First-principles data

Formula	Symmetry	Method	Atomic volume [Å3/atom]
TaTiO₄	P-1, #2	r²SCAN+U	11.4
Hf₄MgB₆	P-6m2, #187	r2SCAN	12.2
Cs3LiGe4	Pnma	HSE06	35.9
Y₂Eu₂Se₅	C2/m, #12	r2SCAN	29.6
WNbO₅	P2/m, #10	r²SCAN+U	13.6
SnZr₆Si₂	P4/ncc, #130	r2SCAN	20.6
V₃CeO₉	P-1, #2	r2SCAN	12.9
Mn₂NF	Cmcm, #63	r2SCAN	11.9